First-principles data

crystal, symmetry, theory, result
C7H6IN3O4S2, P1, r²SCAN+D3(BJ), G_Hill 9.12 GPa; Young's modulus E in the Hill approximation 23.54 GPa; VRH Poisson's ratio 0.291
RuAl5, P4/mmm, PET-OMat-S (machine-learned potential), G_Hill 29.94 GPa; Young's modulus E in the Hill approximation 80.81 GPa; elastic tensor component C11 152.5 GPa; elastic tensor component C12 96.36 GPa; elastic tensor component C13 82.55 GPa; elastic tensor component C33 78.50 GPa
ZrS2 (zirconium disulfide), R-3m, rev-vdW-DF2, G_Hill 20.35 GPa; Young's modulus E in the Hill approximation 51.54 GPa; elastic tensor component C11 132.6 GPa; elastic tensor component C12 27.39 GPa; elastic tensor component C13 9.59 GPa
PdTe4Ti2, C2/m, PET-OMat-S (machine-learned potential), G_Hill 28.91 GPa; Young's modulus E in the Hill approximation 74.16 GPa; VRH Poisson's ratio 0.282; longitudinal acoustic velocity (polycrystalline average) 3.696 km s⁻¹; v_t (polycrystal) 2.035 km s⁻¹; Debye temperature from elastic constants 233.4 K